First-principles data

With PET-OMAD-S (machine-learned potential), we obtain for neutral antisite Al on the Cu sublattice (7-fold site) in monoclinic ScCu₉Al₂ in C2/m (relative to the pure elements, supercell of 36 atoms) a formation energy of -0.6 eV.